[rev-vdW-DF2] H adsorbed on the Si-terminated (112) surface of tetragonal WSi2 with 18.5 preadsorbed W atoms per nm², surface cell area 1.24 nm² (remark: the layer is metastable): net Bader charge on the adsorbate = -0.45 e, work function change on adsorption = 0.02 eV, highest harmonic wavenumber of the adsorbate = 1330 cm-1
[rev-vdW-DF2] reaction Mo(N(CH3)2)4* → Mo(N(CH3)2)3* + N(CH3)2* on Mo(110) precovered with 5.7 CH3 per nm², surface cell area 1.75 nm² (remark: this method missed its lab check on clean surfaces' barriers): activation barrier from the adsorbed reactant = 0.51 eV, energy of the transition state less that on the clean surface, both relative to the gas = 3.83 eV
[r2SCAN meta-GGA] amorphous In-Ga-Zn-O (In:Ga:Zn = 2:3:1), O atom (bonded to 3 In; 3.65 Å from the defect) at an O vacancy with one H 2.9 Å away (charge -1; as H on metal; the missing O was bonded to 1 In and 2 Ga; the metals nearest to the vacant site are Ga at 1.4 Å, Ga at 1.6 Å, In at 2.2 Å, Ga at 2.8 Å and Ga at 3.5 Å) (remark: such values missed their lab check; a learned potential made the glass; metals trap two of the electrons, and in HSE06 such forms are almost never as stable as charge +1): quadrupole coupling C_Q of ¹⁷O = 5.60 MHz, field-gradient asymmetry η = 0.09
[r2SCAN meta-GGA] wurtzite GaN [P63mc], Si_{Ga}-Cd_{Ga}, charge 0, C1 symmetry, local vibrational mode: the 3rd highest of 10 found about its light atoms, mainly a stretch of N-Si (remark: the defect has a further local mode, which wasn't calculated; may lie within the host's longitudinal optical band): isotope shift of the harmonic wavenumber (³⁰Si in place of ²⁸Si at the defect's Si) = -3.8 cm-1, isotope shift of the harmonic wavenumber (¹⁵N in place of ¹⁴N at an N 1.78 Å from the defect's Si) = -13.6 cm-1
[r2SCAN+rVV10//rev-vdW-DF2] HCOO(ads) on PhEt/Ru(10-15) (PhEt coverage 1.8 nm⁻²), 1.69 nm² cell, PhEt: ethylbenzene (remark: the same calculation in rev-vdW-DF2 missed its lab check on clean surfaces; the clean surface's cell may differ in width): change in adsorption energy from the clean surface (positive if weaker) = -0.20 eV
[rev-vdW-DF2//r2SCAN+rVV10] BaF2 (111), reaction BaH* + F* → Ba vacancy + BaHF(g) at a top Ba atom (originally bonded to 7 F), 1.48 nm² surface cell (remark: not checked against measurements): desorption energy of the etch product = 5.41 eV
[rev-vdW-DF2] hydrogen abstraction from CH3OH* by hfac* yielding CH3O* and Hhfac* on the (211) face of iridium, Hhfac: hexafluoroacetylacetone (enol), hfac: hexafluoroacetylacetonate (remark: not checked against measurements): reaction energy (each species adsorbed separately) = -0.36 eV
[G0W0@ωB97X-D3(BJ)//ωB97X-D3(BJ)] gaseous Si(vinyl)Cl2, name: dichloro(vinyl)silicon (remark: not checked against measurements): binding energy of occupied level 13 (counted from the highest, with levels of like energy grouped) = 24.8 eV, binding energy of occupied level 14 (counted from the highest, with levels of like energy grouped) = 25.2 eV, binding energy of occupied level 15 (counted from the highest, with levels of like energy grouped) = 25.9 eV
[HSE06-D3(BJ)//r2SCAN+rVV10 with a ωB97M-V cluster correction] α-cristobalite SiO2(101) with a single-silanol density of 4.9 nm⁻², reaction O-GeH3* + NH3 → O-GeH2(NH2)* + H2 (co-reactant's ligand exchange; following O-H* + Ge2H6 → O-GeH3* + GeH4; the grafted Ge is bonded to one O of the surface; GeH3 = germyl), 1.63 nm² supercell (remark: not checked against measurements): adsorption energy before reaction (negative if bound) = -0.65 eV, reaction energy (from the separated reactants to the separated products) = -0.31 eV, reaction energy (from the separated reactants to the adsorbed products, before desorption) = -0.37 eV, desorption energy of the gaseous product = 0.06 eV
[r2SCAN ΔSCF on r2SCAN+rVV10 geometries] bare CoSi2(111), ending in a Si-Co-Si trilayer, surface Si atom (bonded to 3 Co and 3 Si, and to O of the adsorbate; 0.1 Å below the adsorbate-free surface's top heavy atom) beside intact adsorbed tBuOH, coverage 0.91 per nm² (remark: its lab check passed, but had no case like this): core-level Si 2p3/2 binding energy (from the Fermi level, calibrated to one measured line) = 99.65 eV, core-level Si 2p3/2 binding-energy shift (relative to the substrate's own line) = 0.27 eV, initial-state part of the Si 2p3/2 shift (relative to the substrate's own line) = 0.34 eV, final-state (screening) part of the Si 2p3/2 shift (relative to the substrate's own line) = -0.07 eV
[RPBE on rescaled r2SCAN geometries] MoSi2 [I4/mmm], B bound to the Mo vacancy, B coordination: 4 Si + 3 Mo (remark: not checked against measurements): binding energy of interstitial B to the vacancy (positive if they attract, without zero-point energy) = 0.65 eV, binding energy of interstitial B to the vacancy (positive if they attract, with zero-point energy from r2SCAN) = 0.65 eV
[transition-state theory on HSE06-D3(BJ)//r2SCAN+rVV10] otherwise H-terminated Ge(001)-(2×1), reaction F* + H* → HF(g) (recombinative desorption) at neighbouring atoms of two dimers in one row (Ge-F and Ge-H), 2.56 nm² surface cell (remark: r2SCAN+rVV10 missed its lab check on barriers): log10 of the rate constant of crossing the barrier in s⁻¹ (300 °C) = -3.4, log10 of the rate constant of crossing the barrier in s⁻¹ (400 °C) = -1.0, log10 of the rate constant of crossing the barrier in s⁻¹ (500 °C) = 0.9
[RPBE//rev-vdW-DF2] SiHCl2 on Si-terminated TaSi2(10-12) with 11.8 preadsorbed Si atoms per nm², surface cell area 1.53 nm² (remark: the same calculation in rev-vdW-DF2 missed its lab check on clean surfaces): formation energy (against HCl(g), SiH4(g) and H2(g)) = -1.86 eV
[HSE06 hybrid DFT] 2H-AlN, S_{N}-Mg_{Al}, charge +1, spin 1/2, about Cs symmetry, nucleus: N with 4 Al at 1.87 to 1.90 Å, 2.92 Å from the atom with the most spin, mean of 2 alike: isotropic ¹⁴N hyperfine coupling a = 1.79 MHz, axial ¹⁴N hyperfine coupling b (A∥ = a + 2b) = 2.50 MHz, quadrupole coupling eQVzz/h of ¹⁴N = 0.14 MHz, field-gradient asymmetry η = 0.20, net spin on the atom (in its Voronoi cell) = 0.043 electrons, net s spin on the atom (in its PAW sphere) = 0.002 electrons
[HSE06 hybrid DFT] Ge dangling bond (backed by two Si and one Ge) with P in place of the Ge near the interface of SiO2 on relaxed Si0.5Ge0.5(001), Si0.5Ge0.5 side of interface 1, d = 0.9 Å (remark: one site in one model): net spin moment (charge state 0) = 0.00 μB, length of the P atom's shortest bond, to Si (charge state 0) = 2.291 Å, intrinsic atomic orbital (IAO) charge of the P atom (charge state 0) = -0.28 e
[G0W0@ωB97X-D3(BJ)//ωB97X-D3(BJ)] gaseous Sc(SMe)3, name: tris(methanethiolato)scandium (remark: not checked against measurements): binding energy of occupied level 7 (counted from the highest, with levels of like energy grouped) = 14.9 eV, binding energy of occupied level 8 (counted from the highest, with levels of like energy grouped) = 15.2 eV, binding energy of occupied level 9 (counted from the highest, with levels of like energy grouped) = 15.6 eV, binding energy of occupied level 10 (counted from the highest, with levels of like energy grouped) = 19.7 eV, binding energy of occupied level 11 (counted from the highest, with levels of like energy grouped) = 20.1 eV, binding energy of occupied level 12 (counted from the highest, with levels of like energy grouped) = 23.9 eV